1. NbRh (space group P4/mmm), (101) surface, 9.1 Å film: WC density of states within about 0.2 eV of the Fermi level 0.988 states/eV per atom
2. (10-10) Ca6AuSb2 surface (space group P-62m, #189), 21.3 Å thick: r²SCAN+SOC (remark: doubtful: the k-mesh, or the interpolation on it, may be too coarse) density of states within about 0.2 eV of the Fermi level 0.293 states/eV per atom
3. Nb4SnC2P (space group P-6m2, #187): mBEEF density of states within about 0.2 eV of the Fermi level 0.420 states/eV per atom
4. FePd2Cu (space group I4/mmm, #139): LDA (VWN) density of states within about 0.2 eV of the Fermi level 0.531 states/eV per atom, mean Fermi velocity 4.254 10⁵ m/s, spin polarisation near the Fermi level -49.54 %, largest spin moment on one atom 3.108 μB
5. (110) Y2ZnIn surface (space group P4/mmm, #123), 10.1 Å thick: r²SCAN+SOC density of states within about 0.2 eV of the Fermi level 0.875 states/eV per atom
6. (10-10) CoPtCu4 surface (space group P-3m1, #164), 9.0 Å thick: HSE12s density of states within about 0.2 eV of the Fermi level 0.259 states/eV per atom, spin polarisation near the Fermi level -3.20 %, largest spin moment on one atom 2.375 μB
7. TaAsTe (space group Immm), (001) surface, 12.9 Å film: GGA-PBEsol (remark: doubtful) density of states within about 0.2 eV of the Fermi level 0.597 states/eV per atom
8. Pd8Al2Sb (space group C2/m), (100) surface, 19.8 Å film: HSE density of states within about 0.2 eV of the Fermi level 0.327 states/eV per atom